DFT results

SnMgBi2O6 (R3) by r2SCAN meta-GGA → bulk modulus B_0 93 GPa
LaNa3O3 (Pm-3m) by QSGW with the vertex → vertex-corrected QSGW band gap 4.03 eV, smallest direct gap in vertex-corrected quasiparticle self-consistent GW 4.03 eV
AgBaAs (P63/mmc) by HSE06 hybrid DFT → calculated electronic band gap 0.6 eV
NiZrSi2 (Cmcm), (131) slab, spin-restricted by r2SCAN meta-GGA → surface energy σ 1.5 J m-2
RhMg2BaH8 (P-3m1) by r2SCAN meta-GGA → bulk modulus B_0 50 GPa
Rh3YB2 (P6/mmm), spin-restricted by r2SCAN meta-GGA → ρ 8.87 g/cc, cohesive energy per atom 6.24 eV atom⁻¹, density of states at the Fermi level 0.358 per eV per atom
Rb2SiS3 (C2/m) by AFQMC on cohesion (against r2SCAN) → cohesive energy correction ΔE_coh from AFQMC 0.08 eV atom⁻¹
LaCaC (C2/m) by r2SCAN meta-GGA → calculated electronic band gap 0.0 eV
β-MoGe2 by derived from the RPA on the volume (on r2SCAN's orbitals) → density calculated in the random-phase approximation 8.95 g/cc [measured: density = 8.91 g/cm³ (β, MoSi2 type, calculated from X-ray cell)]
Rh3Cr2 (I4/mmm), (103) slab by r2SCAN meta-GGA → surface energy σ 2.3 J m-2
TaFeB3 (Cmcm), (131) surface by r2SCAN meta-GGA → surface energy σ 2.2 J m-2
TlCrO3 (Pnma) by r2SCAN+U → calculated electronic band gap 0.5 eV